[rev-vdW-DF2] hexagonal BN (boron nitride) [P6₃/mmc], started as NiAs type: energy difference ΔE with respect to the P63/mmc phase = 1763 meV per atom